* Pb2 Pt1 (Fm-3m, No. 225): the bands' velocities (r2SCAN, with PBEsol's spin-orbit correction) ħω_p (r²SCAN) 5.62 eV